Simulation summary

DFT (PBEsol) gives MgScSn6 (space group P4/mmm) a lowest optical phonon at the zone centre (negative if imaginary) of 51.18 cm⁻¹.

DFT-LDA predicts that CsKNaYCl6 (space group F-43m) (remark: without LO-TO splitting) has a highest zone-center phonon frequency of 310 cm-1.

PET-OMAD-S (machine-learned potential) gives Al5Ga3As6Sb2 (space group Cm) a formation energy of -0.29 eV/atom.

DFT (PBEsol) predicts that WSnS4 (space group Pmmn) has a density of states within about 0.4 eV of the Fermi level of 0.386 states/eV per atom.